First-principles data

Calculations on SrYIr4 [F-43m] with GGA-PBEsol yield a theoretical bandgap of 0.0 eV. With GLLB-SC, we obtain for BaCaCdP2 [Cmc21, #36] a theoretical bandgap of 2.0 eV.